DFT results

When a Zn atom (bonded to 4 O; 2.71 Å from the defect) at interstitial H (charge -1; as a hydroxyl; nearest metals Ga at 2.3 Å, Ga at 2.4 Å, Ga at 2.7 Å, Zn at 2.7 Å and Zn at 2.7 Å) in glassy InGaZnO₄ is calculated with LAK on r2SCAN geometries (remark: such values missed their lab check; a learned potential made the glass; the structure isn't a minimum in HSE06; it may ionize in a larger cell; metals trap two of the electrons, and in HSE06 such forms are almost never as stable as charge +1; includes a lasting rearrangement of the glass), the ⁶⁷Zn quadrupole coupling C_Q (eQV_zz/h) is 27.6 MHz.